Simulation summary

Calculations on NbS2 [P-6m2, no. 187] (with the lattice vectors of NbSe2) with rev-vdW-DF2 yield a density of states N(E) averaged over approximately E_F ± 0.4 eV of 0.759 states/eV per atom. With HLE17, we obtain for Ta2TiSi3C6 [P3m1, no. 156] (+3% equibiaxial strain in (11-20), other strain components zero) (remark: doubtful: the average over energy may be far from the value at the Fermi level itself, and can even change the other way) a density of states N(E) averaged over approximately E_F ± 0.4 eV of 0.340 states/eV per atom. With SCAN+rVV10, we obtain for ordered Ta0.5Nb0.5S2 [P-3m1, no. 164] (+2% equibiaxial strain in (0001), other strain components zero) a density of states N(E) averaged over approximately E_F ± 0.4 eV of 0.680 states/eV per atom. Calculations on Co2Pt3Pd2 [C2/m, no. 12] (ferromagnetic) with DFT (PBEsol) yield a density of states N(E) averaged over approximately E_F ± 0.4 eV of 1.146 states/eV per atom, a spin polarization near E_F of -40.51 % and a maximum local spin moment of 2.000 μ_B.